Computed values

r2SCAN gives TaMnNi₅Rh (No. 47) (-1.6% [010] uniaxial strain) a power reflection coefficient at 589 nm of 63.47 %, a 589 nm refractive index of 4.702, an extinction coefficient at 589 nm of 4.356, a 193 nm refractive index of 1.168 and an extinction coefficient at 193 nm of 2.219. PBEsol predicts that La₄Zn₃Cu (No. 25) has a mean atomic volume of 24.7 Å³ per atom.